[SG4] GeSi5 (C222, orthorhombic): computed smallest valence-to-conduction band gap at the same k-point = 0.410 eV
[HSE] Hf4Zr4CN (C2/m, monoclinic): electronic density of states near the Fermi level (within about 0.2 eV) = 0.588 states/eV per atom
[HSE] RuFeP4 (P2/m), +2% biaxial strain in the (001) plane, other dimensions held: computed smallest valence-to-conduction band gap at the same k-point = 1.587 eV, direction-averaged hole mass mh (harmonic mean) = 0.354 mₑ, strain-induced change in total energy = 16.54 meV/atom, average in-plane stress (σxx + σyy)/2 (tensile > 0) = 9.743 GPa
[MACE-MPA-0 (machine-learned potential)] Hf3Ru2Fe (P4/mmm, tetragonal), at 12 GPa: average volume per atom = 16 Å³/atom
[r²SCAN] LiCa2AgCl6 (R3, rhombohedral), +2% biaxial strain in the (0001) plane, other dimensions held: strain-induced change in total energy = 3.886 meV/atom, average in-plane stress (σxx + σyy)/2 (tensile > 0) = 1.357 GPa
[GGA-PBEsol] LiAuH2 (R-3m): second-order elastic constant C33 = 117.4 GPa, second-order elastic constant C44 = 26.03 GPa, Poisson's ratio (Hill) = 0.269, aggregate compressional wave velocity VP = 3.202 km/s, polycrystalline transverse sound velocity = 1.800 km/s, Debye temperature from elastic constants = 276.2 K
[rSCAN] CoRh3Bi4S4 (R3, rhombohedral): direction-averaged hole mass mh (harmonic mean) = 0.392 mₑ
[r²SCAN] GeTe2 (germanium ditelluride) (Pa-3, cubic) (remark: doubtful): electronic density of states near the Fermi level (within about 0.4 eV) = 0.437 states/eV per atom